HfCoNiSi2 (space group I-4m2, #119)
functional: PBE
electronic density of states near the Fermi level (within about 0.2 eV): 0.596 states/eV per atom
spin polarization P close to the Fermi level: 2.12 %
largest on-site spin moment: 0.503 μB

γ-Nb4N3 (space group I4/mmm, #139), +3% equibiaxial strain in (001), other strain components zero
functional: AM05
electronic density of states near the Fermi level (within about 0.2 eV): 0.433 states/eV per atom